Calculated properties

formula, symmetry, system, functional, remark, result
Ga2PN, No. 115, -, HSE06, -, computed smallest valence-to-conduction band gap at the same k-point 0.335 eV
Ba2RuInO6, No. 225, biaxially strained by +1% in the (111) plane, HSE06, not the ground state, computed energy band gap 2.4 eV